{"formula": "gas-phase dissociative electron attachment e⁻ + MoMeF2 → MoMeF + F⁻", "xc": "CCSD(T)//ωB97X-D3(BJ)", "remark": "not checked against measurements", "thermochemical threshold E_th(0 K) [eV]": 2.10}
{"formula": "dissociative electron ionisation of isolated La(SH) (products: La, SH⁺, 2 e⁻)", "xc": "ωB97M-V//ωB97X-D3(BJ)", "remark": "not checked against measurements; spin-contaminated; an atom's spin-orbit lowering may be too small", "thermochemical threshold E_th(0 K) [eV]": 14.18}
{"formula": "dissociative ionization of gaseous BFBr into BBr + F⁺ + 2 e⁻ by electron impact", "xc": "PBE0-D3(BJ)//ωB97X-D3(BJ)", "remark": "not checked against measurements", "thermochemical threshold E_th(0 K) [eV]": 23.09}
{"formula": "CBr⁻ formation from gaseous BrCN by electron-induced ion-pair dissociation with loss of N⁺", "case": "parent molecule: cyanogen bromide", "xc": "r2SCAN-D4//ωB97X-D3(BJ)", "remark": "not checked against measurements", "thermochemical threshold E_th(0 K) [eV]": 21.00}
{"formula": "gas-phase dissociative ionization e⁻ + TiEtCl → TiCl⁺ + C2H5 + 2 e⁻", "xc": "B2GP-PLYP-D3(BJ)//ωB97X-D3(BJ)", "remark": "not checked against measurements", "thermochemical threshold E_th(0 K) [eV]": 9.49}
{"formula": "gas-phase dissociative electron attachment e⁻ + Mg(vinyl)2 → Mg(vinyl)⁻ + C2H3", "xc": "PBE0-D3(BJ)//ωB97X-D3(BJ)", "remark": "not checked against measurements", "thermochemical threshold E_th(0 K) [eV]": 1.96}
{"formula": "gas-phase dissociative electron attachment e⁻ + ZrCl3(SMe) → ZrCl3 + SMe⁻", "xc": "B2GP-PLYP-D3(BJ)//ωB97X-D3(BJ)", "remark": "not checked against measurements", "thermochemical threshold E_th(0 K) [eV]": 1.96}
{"formula": "gas-phase dissociative ionization e⁻ + AlH(nBu) → AlH⁺ + nBu + 2 e⁻", "xc": "PBE0-D3(BJ)//ωB97X-D3(BJ)", "remark": "not checked against measurements", "thermochemical threshold E_th(0 K) [eV]": 10.01}
{"formula": "gas-phase dissociative ionization e⁻ + Hf(NMe2)3 → Hf(NMe2)2⁺ + NMe2 + 2 e⁻", "xc": "ωB97M-V//ωB97X-D3(BJ)", "remark": "not checked against measurements", "thermochemical threshold E_th(0 K) [eV]": 9.50}
{"formula": "the gas-phase dissociative electron attachment e⁻ + MoCl4(OtBu) → MoCl4 + OtBu⁻", "xc": "r2SCAN-D4//ωB97X-D3(BJ)", "remark": "not checked against measurements", "thermochemical threshold E_th(0 K) [eV]": 0.80}
{"formula": "gas-phase ion-pair formation e⁻ + HfCp2F2 → HfCp2F⁺ + F⁻ + e⁻", "xc": "PBE0-D3(BJ)//ωB97X-D3(BJ)", "remark": "not checked against measurements", "thermochemical threshold E_th(0 K) [eV]": 8.67}
{"formula": "the gas-phase dissociative ionization e⁻ + Mo(O)HCl → Mo(O)H⁺ + Cl + 2 e⁻", "xc": "PBE0-D3(BJ)//ωB97X-D3(BJ)", "remark": "not checked against measurements", "thermochemical threshold E_th(0 K) [eV]": 12.59}
{"formula": "SiI3⁻ + I dissociation channel of electron attachment to an isolated SiI4 molecule", "xc": "PBE0-D3(BJ)//ωB97X-D3(BJ)", "remark": "not checked against measurements", "thermochemical threshold E_th(0 K) [eV]": -0.35}
{"formula": "dissociative electron attachment to gas-phase TaHF2 yielding F⁻ and TaHF", "xc": "CCSD(T)//ωB97X-D3(BJ)", "remark": "not checked against measurements; a ground state's spin is unsure", "thermochemical threshold E_th(0 K) [eV]": 3.59}
{"formula": "gas-phase dissociative ionization e⁻ + SiCl2(NHMe2) → SiCl(NHMe2)⁺ + Cl + 2 e⁻", "xc": "ωB97M-V//ωB97X-D3(BJ)", "remark": "not checked against measurements", "thermochemical threshold E_th(0 K) [eV]": 10.33}
{"formula": "reaction SiCl(NCO)(g) + e⁻ → SiCl⁻(g) + NCO(g)", "xc": "B2GP-PLYP-D3(BJ)//ωB97X-D3(BJ)", "remark": "not checked against measurements", "thermochemical threshold E_th(0 K) [eV]": 3.65}